Q: What does r2SCAN meta-GGA give for monoclinic Cu₄Ti₃O₈ in P2/m, No. 10?
A: The volume is 12 Å³ per atom.